According to LDA, YScIn2N4 [Pmm2] has a volume of 12.3 Å³ per atom.
According to GGA-PBE, Pb substituting for Bi in a sheet of BiSbTe3 (1 in 4) (remark: doubtful: it includes the strain energy of another functional's geometry) has a substitution energy of 0.35 eV.
At the GGA-PBE level, a (11-20)-oriented surface of ferroelectric LiNbO3 [R3c] (film thickness 10.4 Å) shows a mean distance to the nearest neighbour of 1.884 Å, a distance between the film's outermost nuclei of 9.801 Å and a shortest distance between two atoms of 1.778 Å.
At the GGA-PBEsol level, a neutral nitrogen interstitial in hcp Al [P6_3/mmc] (relative to the pure elements, supercell of 36 atoms) shows a formation energy of -1.17 eV.
At the GGA-PBE level, a two-dimensional structure of Ge4TeSe3 shows an electron affinity of 3.37 eV.
According to LDA, a film, in (001) orientation, of MgMnGe (approximately 13 Å thick, with Cd on the outermost Mg sites) has a net magnetic moment of 0.64 μB per atom.
At the r²SCAN level, neutral aluminum on the yttrium site in YAlO3 [Pnma] (40-site supercell) shows a mean outward shift of the defect site's first shell of neighbours of -0.091 Å and a largest shift of a host atom of 0.478 Å.
According to optB88-vdW, the (010) surface of Zr3CN2 [Immm] (9.3 Å film) has a work function of 2.62 eV.